| compound | case | method | remark | shortest Ni–Si bond length between adsorbate and surface [angstrom] | shortest Ni-Ni bond length at the adsorbate/surface interface [angstrom] | shortest N–Ni bond length between adsorbate and surface [angstrom] | shortest N–Si bond length between adsorbate and surface [angstrom] | longest C-N bond length in the adsorbate [angstrom] | C–C bond length in the adsorbate [angstrom] |
|---|---|---|---|---|---|---|---|---|---|
| Ni(Me-amd)2 adsorbed on Ni/Si-terminated NiSi(111) precovered with 3.9 I per nm² | 1.54 nm² cell, Me-amd: N,N'-dimethylacetamidinate | rev-vdW-DF2 | the surface itself rearranges; the layer rearranges into a higher form than its reference, and a lower one may exist; an adsorbed state may be short-lived; it may split as it lands | 2.17 | 2.51 | 2.04 | 1.84 | 1.47 | 1.50 |